DFT results

We ran PBEsol+DMFT on Cd substituting for Ge in β-MoGe2 (space group I4/mmm) (1 in 18) and found that its largest screened d-shell local moment in the paramagnetic phase is 0.157 Bohr magnetons and its largest equal-time local magnetic moment of any d shell is 1.732 Bohr magnetons.
When Br on the O site in O1-NiO2 (space group P-3m1) (16.7% Br-doped) is calculated with PBEsol+DMFT, the largest screened d-shell local moment in the paramagnetic phase is 0.327 Bohr magnetons and the largest equal-time local magnetic moment of any d shell is 1.249 Bohr magnetons.
When Fe2Pt5Ni3 (space group P4/mmm) is calculated with PBEsol+DMFT, the largest screened d-shell local moment in the paramagnetic phase is 2.686 Bohr magnetons and the largest equal-time local magnetic moment of any d shell is 2.894 Bohr magnetons.
We ran PBEsol+DMFT on a CoNiCu(110) slab (space group P4mm) (d_slab = 5.2 Å) and found that its largest screened d-shell local moment in the paramagnetic phase is 1.741 Bohr magnetons and its largest equal-time local magnetic moment of any d shell is 1.894 Bohr magnetons.
When a PtNi2Cu3(11-20) slab (space group P3m1) (d_slab = 3.9 Å) is calculated with PBEsol+DMFT, the largest screened d-shell local moment in the paramagnetic phase is 0.725 Bohr magnetons, the largest equal-time local magnetic moment of any d shell is 1.031 Bohr magnetons and the quasiparticle mass enhancement factor m*/mb is 2.489.
We ran PBEsol+DMFT on Al on the Mn site in MnGa4 (space group Im-3m) (sublattice concentration 1/8) and found that its largest screened d-shell local moment in the paramagnetic phase is 0.581 Bohr magnetons and its largest equal-time local magnetic moment of any d shell is 2.022 Bohr magnetons.
We ran PBEsol+DMFT on Ni4PdAl3 (space group P4/mmm) and found that its largest screened d-shell local moment in the paramagnetic phase is 0.052 Bohr magnetons, its largest equal-time local magnetic moment of any d shell is 0.958 Bohr magnetons and its quasiparticle mass enhancement factor m*/mb is 1.261.
We ran PBEsol+DMFT on Re on the Si site in CsCl-type RuSi (sublattice concentration 1/16) and found that its largest screened d-shell local moment in the paramagnetic phase is 0.044 Bohr magnetons and its largest equal-time local magnetic moment of any d shell is 1.421 Bohr magnetons.
When V2Te3 (space group R-3c) is calculated with PBEsol+DMFT, the largest screened d-shell local moment in the paramagnetic phase is 2.159 Bohr magnetons and the largest equal-time local magnetic moment of any d shell is 2.663 Bohr magnetons.
We ran PBEsol+DMFT on CoAsS (space group Pmn21) and found that its largest screened d-shell local moment in the paramagnetic phase is 0.000 Bohr magnetons and its largest equal-time local magnetic moment of any d shell is 1.313 Bohr magnetons.
We ran PBEsol+DMFT on MnFe3Pt (space group Fmm2) (remark: doubtful: the cells may differ in a second way, such as a distortion that only some of them made, so their differences needn't come from the stated change) and found that its largest screened d-shell local moment in the paramagnetic phase is 3.272 Bohr magnetons and its largest equal-time local magnetic moment of any d shell is 3.500 Bohr magnetons.
We ran PBEsol+DMFT on Mn10Ge3Si3 (space group P-62m) and found that its largest screened d-shell local moment in the paramagnetic phase is 2.936 Bohr magnetons and its largest equal-time local magnetic moment of any d shell is 3.246 Bohr magnetons.
We ran PBEsol+DMFT on Co on the Cu site in CaCuSn (space group P4/nmm) (sublattice concentration 1/8) and found that its largest screened d-shell local moment in the paramagnetic phase is 0.997 Bohr magnetons and its largest equal-time local magnetic moment of any d shell is 1.595 Bohr magnetons.
When the (100) surface of Cr2As (space group P4/nmm) (8.7 Å film) is calculated with PBEsol+DMFT, the largest screened d-shell local moment in the paramagnetic phase is 3.792 Bohr magnetons and the largest equal-time local magnetic moment of any d shell is 3.971 Bohr magnetons.
We ran PBEsol+DMFT on Co2Ni3 (space group C2/m) and found that its largest screened d-shell local moment in the paramagnetic phase is 1.160 Bohr magnetons, its largest equal-time local magnetic moment of any d shell is 1.719 Bohr magnetons and its quasiparticle mass enhancement factor m*/mb is 2.724.
We ran PBEsol+DMFT on Hf on the vanadium site in VGa2O4 (space group Imma) (sublattice concentration 1/4) and found that its largest screened d-shell local moment in the paramagnetic phase is 2.910 Bohr magnetons and its largest equal-time local magnetic moment of any d shell is 2.994 Bohr magnetons.